Compound; Space group; Functional; Remark; Top optical phonon [cm⁻¹]
AuSbAs; P3m1; PBEsol; without LO-TO splitting; 137